Computed values

We ran r2SCAN+rVV10 with HSE06 band edges on an α-CdP2(100)/tetragonal AlInP2(112) [zincblende (110)] stack and found that its valence-band edge of the film above that of the substrate is -0.02 eV and its conduction-band edge of the film above that of the substrate is -0.09 eV.
When a cubic YN(100)/hexagonal InGaO3(10-12) stack is calculated with r2SCAN+rVV10 with HSE06 band edges, the valence-band edge of the film above that of the substrate is 3.18 eV and the conduction-band edge of the film above that of the substrate is 0.95 eV.
When a rhombohedral AlF3(10-14)/chalcopyrite CuAlTe2(110) stack is calculated with r2SCAN+rVV10 with HSE06 band edges, the valence-band edge of the film above that of the substrate is -7.42 eV and the conduction-band edge of the film above that of the substrate is 1.21 eV.
We ran HSE on Fm-3m PbS(111) on P63mc CdS(0001)A (remark: this method missed its lab check) and found that its valence-band edge of the film above that of the substrate is 1.76 eV and its conduction-band edge of the film above that of the substrate is 0.01 eV.
We ran r2SCAN+rVV10 with HSE06 band edges on a cubic GaAs(100)/tetragonal ZnSiAs2(100) stack, fit 3 (remark: not checked against measurements) and found that its valence-band edge of the film above that of the substrate is 0.12 eV and its conduction-band edge of the film above that of the substrate is -0.27 eV.
When a tetragonal AlGaAs2(112) [zincblende (110)]/columbite CaNb2O6(100) stack is calculated with r2SCAN+rVV10 with HSE06 band edges, the valence-band edge of the film above that of the substrate is 1.78 eV and the conduction-band edge of the film above that of the substrate is -1.75 eV.
When Pnma MoO3(100) on F-43m YPtSb(110) is calculated with r2SCAN+rVV10 with HSE06 band edges, the valence-band edge of the film above that of the substrate is -3.33 eV and the conduction-band edge of the film above that of the substrate is -0.77 eV.
We ran r2SCAN+rVV10 with HSE06 band edges on Fm-3m PbS(100) on P-3m1 Ba5Ta4O15(0001) and found that its valence-band edge of the film above that of the substrate is 2.84 eV.
When a tetragonal K2HgO2(110)/β-YSF(0001) stack is calculated with r2SCAN+rVV10 with HSE06 band edges, the valence-band edge of the film above that of the substrate is 0.30 eV and the conduction-band edge of the film above that of the substrate is 0.05 eV.
We ran r2SCAN+rVV10 with HSE06 band edges on a tetragonal Ca2ZnN2(001)/orthorhombic Ag3PSe4(110) stack and found that its valence-band edge of the film above that of the substrate is 0.69 eV and its conduction-band edge of the film above that of the substrate is 0.97 eV.
We ran r2SCAN+rVV10 with HSE06 band edges on a hexagonal InGaO3(0001)/cubic PoO2(111) stack and found that its valence-band edge of the film above that of the substrate is 0.30 eV.
When a cubic CdS(110)/antiperovskite Sr3BiN(110) stack is calculated with r2SCAN+rVV10 with HSE06 band edges, the valence-band edge of the film above that of the substrate is -2.03 eV and the conduction-band edge of the film above that of the substrate is -0.64 eV.
We ran r2SCAN+rVV10 with HSE06 band edges on a hexagonal PbI2(0001) [4H polytype]/InSe(0001) [P-6m2] stack and found that its valence-band edge of the film above that of the substrate is -0.89 eV.
When a cubic AlAs(110)/tetragonal Ga2AsP(100) [zincblende (110)] stack is calculated with HSE (remark: not checked against measurements), the valence-band edge of the film above that of the substrate is -0.28 eV and the conduction-band edge of the film above that of the substrate is -0.06 eV.
We ran r2SCAN+rVV10 with HSE06 band edges on an orthorhombic BaSi2O5(100)/orthorhombic GeSe(100) stack and found that its valence-band edge of the film above that of the substrate is -1.96 eV and its conduction-band edge of the film above that of the substrate is 3.39 eV.
We ran r2SCAN+rVV10 with HSE06 band edges on a cubic HfO2(111)/scheelite-type HfGeO4(112) stack and found that its valence-band edge of the film above that of the substrate is 0.32 eV and its conduction-band edge of the film above that of the substrate is -0.49 eV.